1. FeCo$_4$Ni$_4$ [I4/mmm]: r2SCAN shear modulus 83 GPa, tensile modulus 222 GPa
2. ReBe2 [P63/mmc]: Meep, on r²SCAN contrast of the reticle's dense line/space pattern 94.3 %, two-pitch best-focus delta of the mask 7.7 nm
3. Al$_4$B$_6$O$_{15}$ [R3]: HSE06 calculated bandgap 7.75 eV
4. Bi$_2$GeS$_4$ [R$\bar{3}$m]: rev-vdW-DF2 average volume per atom 24.4 Å^3/atom